Computed values

According to GW (G0W0@PBE), SnHfO4 (space group P-3m1) ((0001)-plane biaxial strain: -2%) has a calculated bandgap energy of 4.19 eV.

At the hybrid DFT (HSE06) level, In2MnO4 (space group Fd-3m) ((001)-plane biaxial strain: +1.5%) shows a calculated bandgap energy of 2.03 eV.

At the hybrid DFT (HSE06) level, a 2D sheet of ReVS4 (+3% uniaxial strain along the shortest lattice vector) shows a calculated bandgap energy of 1.43 eV.

At the PBE+D3(BJ) level, ordered Mg0.5Cd0.5S (space group R3m) shows a calculated bandgap energy of 1.68 eV.

At the HSE06@PBE level, Si2N2O (disilicon dinitride oxide) (space group Cmc21) (+1% uniaxial strain parallel to [001]) shows a calculated bandgap energy of 6.43 eV.

At the AM05 level, ordered InAs0.75P0.25 (space group P-43m) (+1.5% uniaxial strain parallel to [001]) shows a calculated bandgap energy of 0.00 eV.

According to LDA (VWN), HfN (hafnium nitride) (space group P63/mmc) has a calculated bandgap energy of 0.00 eV. Experiment gives HfN (Fm-3m) a band gap of 0 eV (a metal, no gap).

At the HSEsol level, ordered PbS0.2Se0.4Te0.4 (space group Imm2) shows a calculated bandgap energy of 0.60 eV.